DFT results

compound	space group	functional	calculated optical absorption onset relative to Eg [eV]	direct absorption onset at α = 10 μm⁻¹ [eV]	direct-transition absorption coefficient α(589 nm) [per μm]	theoretical maximum power conversion efficiency of a 0.5 μm thick solar cell from direct absorption [%]
CuSbOSe	No. 26	r2SCAN shifted to the HSE06 gap	0.30	2.06	11	24.4
Y2RuO6	No. 14	r2SCAN shifted to the HSE06 gap	0.16	1.51	3.9	28.6